Computed values

| Compound | Space group | System | Theory | Remark | E_f [eV/atom] |
|---|---|---|---|---|---|
| palladium tantalum selenide (PdTa2Se5) | No. 63 | 2D form, 1 layer | PBE+D3(BJ) | - | -0.6 |
| cobalt nickel silicide (CoNi4Si10) | No. 71 | - | MACE-MPA-0 (machine-learned potential) | - | -0.4 |
| Bi2Sb2S3Se3 | No. 8 | - | PBE+D3(BJ) | - | -0.3 |
| TiBrCl | No. 129 | - | vdW-DF-C09 | doubtful: it includes the strain energy of another functional's geometry | -1.3 |